DFT results

We ran HSE06 on Hg on Si's site in 4H-SiC [P63mc] (4H polytype, charge -1, spin 1/2, on the hexagonal site of Si, about C1 symmetry, nucleus: C with 3 Si at 1.82 to 1.85 Å and 1 Hg at 2.17 Å, 3.51 Å from the atom with the most spin) and found that its smallest-magnitude principal component of the carbon-13 HFC tensor is -1.60 MHz, its A(¹³C) principal value (second largest in magnitude) is -2.02 MHz, its largest-magnitude principal component of the carbon-13 HFC tensor is 53.8 MHz and its core spin-polarisation contribution to the ¹³C Fermi contact term is -21.7 MHz.